Computed values

Crystal & Symmetry & Theory & Cell volume per atom [Å³ per atom] \\
\hline
WRu$_7$ intermetallic & P$\bar{6}$m2 & DFT-r2SCAN & 13.8 \\